Simulation summary

PBEsol run on a 3-atom Sb cluster on bare cubic TaN(100), distorted, lowest heaped or upright form (remark: a soft, vacancy-free slab, unlike the real crystal) finished: minimum intra-cluster Sb-Sb bond length = 2.75 Å, shortest adsorbate–Ta(surface) distance = 2.98 Å, net Bader charge of the cluster = -0.61 e, net Hirshfeld spin moment of the cluster = 0.0 μ_B, cluster–support adhesion energy, E_adh (gas-phase cluster fixed in the adsorbed geometry as reference, positive for binding) = 3.14 eV
r2SCAN run on polar o-Hf0.5Zr0.5O2 with 6.25% of the cations replaced by Y and 1.56% of the O sites left vacant as compensation, (111) film at 0% biaxial strain, one quasi-random Hf15Zr15Y2O63 cell, uniform polarization reversal with the polar and spacer layers swapping roles (remark: not checked against measurements) finished: ferroelectric switching energy barrier = 47.4 meV per formula unit, total energy change on polarization reversal with the dopant configuration frozen = 15.9 meV per formula unit, spontaneous polarisation along c, taken as half the switched charge = 46.7 μC/cm2
HSE06 run on bixbyite In2O3 (space group #206), Hg(In) center, in its lowest form at each charge (remark: not checked against measurements) finished: charge-state transition level (-/0) referenced to the VBM = 1.56 eV, dε(0/-1)/dP, referenced to the VBM = 15 meV/GPa, d[EC − ε(0/-1)]/dP = 22 meV/GPa
PBEsol on r2SCAN+rVV10 geometries run on rutile-phase TiO2 doped substitutionally with 2 Ga in place of Ti and interstitially with 2 H per 8 formula units, lowest arrangement found, stress-free, space group P1, the ideal rutile cell's axes a ≤ b (remark: not checked against measurements) finished: avg. O Born effective charge (BEC, aa component) = -2.57 e, mean oxygen dynamical effective charge along the b axis = -2.61 e, mean cc component of the Born effective charge tensor of O = -3.08 e, avg. H Born effective charge (BEC, aa component) = 0.86 e, mean hydrogen dynamical effective charge along the b axis = 0.58 e, mean cc component of the Born effective charge tensor of H = 0.39 e
RPBE on rescaled r2SCAN geometries run on NiAl (space group Pm-3m), S migration by the interstitial mechanism (remark: not checked against measurements; the small cell strains the saddle, raising its energy) finished: Em (3D diffusion, without ZPE) = 0.37 eV, 3D diffusion barrier with r2SCAN zero-point correction = 0.36 eV
r2SCAN run on low-density a-InGaZnO4 (ρ = 4.75 g/cm³), Ga atom (bonded to 4 O; 3.50 Å from the defect) at interstitial H (charge -1; as H on metal; nearest metals Zn at 1.7 Å, In at 1.9 Å, In at 3.4 Å, Zn at 3.5 Å and Ga at 3.5 Å) (remark: not checked against measurements; a learned potential made the glass; usually not the lowest form at this charge; includes a lasting rearrangement of the glass; without the cell's charged background, about 0.2 eV higher per unit of positive charge; with the core hole its sign may differ) finished: initial-state Ga 1s binding energy relative to the average for gallium in the defect-free film = -0.17 eV, initial-state contribution to the Ga 1s binding energy shift, referenced to the same atom with no defect present = -0.16 eV
optB88-vdW//rev-vdW-DF2 run on SiHCl2/MoSi2(110) (tetragonal phase, Mo/Si-terminated) (remark: the same calculation in rev-vdW-DF2 missed its lab check) finished: formation energy referenced to gas-phase HCl, SiH4 and H2 = -3.06 eV
optB88-vdW//r2SCAN+rVV10 run on TiN(100) (clean surface), reaction MoO2Cl2 → MoO2Cl* + Cl* at a full inhibitor layer of hexanethiol (bound by HexSH → C6H13S* + ½ H2; 5.6 per nm²), 1.78 nm² cell (remark: not checked against measurements; other bonds change too; the inhibitors move aside, over an unknown barrier) finished: reaction energy from the separated reactants to the adsorbed products = -1.30 eV
PBEsol ΔSCF on r2SCAN geometries run on W(110)/m-HfO2(010)/W(110) stack with 5.6 extra O atoms per nm², W atom (bonded to 1 O at 2.04 Å and 10 W at 2.71 to 3.18 Å; bonded to the added O; 4.4 Å into the electrode from the electrode's outer plane) at interstitial O (3.5 Å into the electrode from the electrode's outer plane) in a stack (remark: atoms' shifts narrowly missed their lab check; one small model of the interface) finished: W 4f core-level shift (CLS) referenced to the same atom in the defect-free cell = 0.17 eV, W 4f ΔBE, initial-state part (with defect minus without, same atom) = 0.25 eV, screening part of the defect-induced W 4f core-level shift (same atom, with vs. without the defect) = -0.08 eV
r2SCAN+rVV10 run on single Ru adatom on Ir(111) with both in-plane lattice constants reduced by 3% (remark: not checked against measurements) finished: Ed (hopping, easiest direction) = 0.174 eV
r2SCAN run on carbon-doped Si3Ge (P-4m2) with [C_Si] = 1.5×10²¹ cm⁻³ (4.17% of that sublattice), ordered alloy, periodic array of neutral dopants, site beside 4 Si, at the undoped r2SCAN lattice, site symmetry -42m, no spin-orbit coupling (remark: the same calculation in HSE06 missed its lab check; another form is close in energy, and other methods may prefer it) finished: calculated doping-induced band gap change between the host-like band edges = -0.043 eV
PBE0-D3(BJ) run on gas-phase reaction ZrBr4 + H2O → ZrBr3(OH) + HBr (remark: not checked against measurements; the saddle lies below the separated products; the barrier from the reactants' complex may be much higher) finished: one-step barrier height in enthalpy at 298 K with respect to the free reactants = 19.0 kJ/mol, entropy of activation at 298 K and 1 bar (elementary step, from separated reactants) = -128 J/(mol K)
ωB97M-V/SMD//B3LYP-D4 run on Si-H bond cleavage in Si(GeH3)(SiH3)(OH)-H (SiGe cluster model) by aqueous HF2⁻, 3 further explicit waters, etchant at 1 mol/L, associative path (remark: this method missed its lab check) finished: electronic energy of the reactant complex relative to the isolated reactants = -35.9 kJ/mol, electronic energy change from the separated reactants to the first transition state (forming the Si-F bond) = -17.3 kJ/mol, E_elec rel. to isolated reactants (INT, adduct) = -27.9 kJ/mol, electronic energy at the second saddle point (breaking Si···H bond, transfer of H) with the separated reactants taken as zero = -1.5 kJ/mol, ΔE_elec of the product complex vs. separated reactants = -101.0 kJ/mol
PBEsol run on Hf0.5Zr0.5O2 + 6.25 at.% Gd (cation basis), orthorhombic Pbca, antipolar, with 1.56% of O sites empty to balance the dopant charge, clamped to the polar phase's (111) plane at 0% biaxial strain, in its own lowest orientation, one quasi-random Hf15Zr15Gd2O63 cell (remark: not checked against measurements) finished: relative energy with respect to the ferroelectric Pca2_1 film = -9.6 meV per formula unit
transition-state theory on optB88-vdW//r2SCAN+rVV10 (no better than guessing on published processes) run on pristine Ru(0001) compared to a-HfO2 with a surface OH density of 6.7 per nm², initial uptake of Hf(NO3)4 with no inhibitor, precursor at 10 Pa (remark: r2SCAN+rVV10 missed its lab check on sticking probabilities; first steps on ideal surfaces, not a film's selectivity; one patch of a glass that a learned potential made; this approach missed its lab check on selectivity; uptake on HfO2 may be too high; uptake on Ru(0001) may be too high) finished: log10 of the uptake rate ratio of Ru(0001) to HfO2 at 150 °C = 0.0, log10 of the uptake rate ratio of Ru(0001) to HfO2 at 250 °C = 0.0, log10 of the uptake rate ratio of Ru(0001) to HfO2 at 350 °C = 0.0
r2SCAN-D4/SMD//B3LYP-D4 with no outer waters run on the aqueous conversion of [FeF2(OH)(H2O)]⁻ (distorted tetrahedral, quintet) to [FeF2(OH)]⁻ (trigonal planar, quintet), balanced by liquid water (remark: not checked against measurements) finished: standard Gibbs free energy change at 25 °C = -20.3 kJ/mol
CCSD(T)//ωB97X-D3(BJ) run on gaseous CuCl2, name: copper dichloride finished: first vertical ionization energy = 11.08 eV
r2SCAN+rVV10 run on unsupported 7-cation-layer (011) slab cleaved from ferroelectric o-HfO2 (Pca21), polar axis c, bare (remark: not checked against measurements; it may have no barrier to the lower form; only metastable) finished: mean QTAIM charge of the cations in cation plane 1 from the surface at the positive end of the polarization = 2.58 e, mean QTAIM charge of the cations in cation plane 2 from the surface at the positive end of the polarization = 2.66 e, mean QTAIM charge of the cations in cation plane 3 from the surface at the positive end of the polarization = 2.65 e, mean QTAIM charge of the cations in cation plane 4 from the surface at the positive end of the polarization = 2.66 e, mean QTAIM charge of the cations in cation plane 5 from the surface at the positive end of the polarization = 2.66 e, mean QTAIM charge of the cations in cation plane 6 from the surface at the positive end of the polarization = 2.65 e
RPBE//rev-vdW-DF2 run on *WF2 + *H → *WF + *HF on W(110) (remark: only an estimate, as no saddle converged) finished: transition-state energy relative to the separately adsorbed reactants = 1.69 eV
r2SCAN-D4/SMD//B3LYP-D4 with no outer waters run on aqueous conversion of [Ca(C2H6O7P2)(H2O)5] (capped trigonal prismatic, singlet, ligand bound by 2 phosphoryl O, protonated at alcohol O and phosphoryl O ×2) to [Ca(C2H6O7P2)(H2O)4] (octahedral, singlet, ligand bound by 2 phosphoryl O, protonated at alcohol O and phosphoryl O ×2), balanced by liquid water; ligand, in any protonation state: 1-hydroxyethane-1,1-diphosphonate (remark: not checked against measurements) finished: standard Gibbs free energy change at 25 °C = 17.8 kJ/mol
PBEsol on r2SCAN geometries run on o-phase Hf0.5Zr0.5O2 with W(001) top and bottom electrodes, model's only W atom bonded to 13 W and one Hf in the electrode in a stack (remark: atoms' shifts narrowly missed their lab check; one small model of the interface) finished: W 4f XPS chemical shift in the initial-state picture, measured from the mean line position inside the electrode = -0.02 eV
B3LYP-D4/C-PCM run on the second transition state in the aqueous cleavage of the Si-N bond of Si(NH2)2F-NHSiH3 (a cluster model of silicon nitride) by HF, 6 further explicit waters, etchant at 1 mol/L, associative path; at this point: Si-O forms finished: length of the Si–N bond to the leaving group = 1.749 Å, imag. freq. (abs. value) = 114 cm^-1, internuclear distance of the nascent Si–O bond = 2.501 Å, angle of the bond being formed to the leaving-group bond = 169 degrees
PBE0-D3(BJ) run on gaseous [Sc(OSiMe3)3]2 finished: dipole moment of the molecule, μ = 0.42 D, HOMO level = -7.57 eV, calculated HOMO–LUMO gap = 6.66 eV, zero-point energy (ZPE) = 1818.5 kJ/mol, S°(298 K) = 1306 J/(mol K), harmonic wavenumber of the most intense infrared absorption = 974 cm^-1
scalar-relativistic LDA run on isolated neutral Na–As diatomic system, lowest electronic state found, relative to the separate atoms (remark: not checked against measurements) finished: V(r = 1.8 Å) = 2.321 eV, V(r = 2 Å) = 0.318 eV, V(r = 2.2 Å) = -0.898 eV, V(r = 2.4 Å) = -1.464 eV